With r2SCAN meta-GGA, we obtain for orthorhombic CuHg$_2$GaSe$_4$ (copper mercury gallium selenide) (space group Ama2, #40) an E$_{form}$ of -0.40 eV per atom.
With DFT-LDA, we obtain for rhombohedral CdSnO$_3$ (cadmium tin oxide) (space group R-3c, #167) (remark: doubtful: it includes the strain energy of another functional's geometry) an E$_{form}$ of -1.70 eV per atom.
Calculations on trigonal Pd$_3$CuIn$_2$ intermetallic (space group P3m1, #156) with BEEF-vdW (remark: doubtful: it includes the strain energy of another functional's geometry) yield an E$_{form}$ of -0.10 eV per atom.
Calculations on In3TiSn2O6 (space group C2/c) with MACE-MPA-0 (machine-learned potential) yield an E$_{form}$ of -1.47 eV per atom.